Simulation summary

hexagonal NbPdGa (space group No. 194) by r2SCAN -> energy of formation -0.46 eV/atom
orthorhombic Li3IrO4 (space group No. 65) by LDA (remark: not the ground state; doubtful) -> energy of formation -1.79 eV/atom
TiAuZn (space group P4mm) by PET-OMat-S (machine-learned potential) -> volume 16.3 Å³/atom
trigonal TiNb2MoN4 (space group No. 156) by PBEsol -> energy of formation -1.17 eV/atom
monoclinic Nb10CoIr (space group No. 12) by PBEsol -> energy of formation -0.13 eV/atom
trigonal MgCd3Hg2Te6 (space group No. 156), +2.4% uniaxial strain along [1-100] by MACE-MPA-0 (machine-learned potential) -> energy relative to the unstrained cell 2.333 meV/atom, uniaxial stress, positive in tension 0.884 GPa
monoclinic Mg2HgN2 (space group No. 12) by r2SCAN -> volume 14.9 Å³/atom
WMo2S2Se4 (space group Cm), -1.2% uniaxial strain along [010] by rVV10 -> energy relative to the unstrained cell 1.567 meV/atom, uniaxial stress, positive in tension -2.076 GPa
tetragonal MgCd2HgS4 (space group No. 121) by PET-OMat-S (machine-learned potential) -> bulk modulus 53 GPa
cubic MoWV4 (space group No. 216) by PBEsol -> Poisson's ratio (Hill average) 0.332, longitudinal speed of sound in a polycrystal 6.109 km/s, transverse speed of sound in a polycrystal 3.062 km/s, elastic Debye temperature 425.8 K
Si2N2O (space group Cmc21), -0.8% biaxial strain in the (100) plane by DD-r2SCANH -> calculated band gap 8.24 eV
SiO2 (space group C2221) by r2SCAN+D3(BJ) -> lowest optical phonon at the zone centre (negative if imaginary) 55.36 cm⁻¹, mean electronic relative permittivity 2.193, long-wavelength refractive index (mean over directions) 1.481; vs experimental value: SiO2 (amorphous, vitreous silica): refractive index 1.45; SiO2 (α-quartz, P3121): electronic permittivity 2.4